amorphous In-Zn-O with In:Zn = 5:1, O atom (of those within 4 Å) whose 1s level changes most at an O vacancy holding one H (charge +1) by HSE06 ΔSCF on r2SCAN geometries (remark: not checked against measurements; a learned potential made the glass; some sites include a lasting rearrangement of the glass) => intersite spread in the chemical shift of the O 1s photoelectron binding energy (1σ, 21 sites) 0.31 eV
amorphous Ga-Zn-O with Ga:Zn = 5:1, O atom (of those within 4 Å) whose 1s level changes most at an O vacancy (charge +2) by r2SCAN ΔSCF (remark: not checked against measurements; a learned potential made the glass; some sites include a lasting rearrangement of the glass) => intersite spread in the chemical shift of the O 1s photoelectron binding energy (1σ, 35 sites) 0.48 eV
amorphous In-Ga-Zn oxide (In:Ga:Zn = 1:1:4), O atom (of those within 4 Å) whose 1s level changes most at an O vacancy holding one H (charge +1) by HSE06 ΔSCF on r2SCAN geometries (remark: not checked against measurements; a learned potential made the glass; some sites include a lasting rearrangement of the glass) => intersite spread in the chemical shift of the O 1s photoelectron binding energy (1σ, 18 sites) 0.46 eV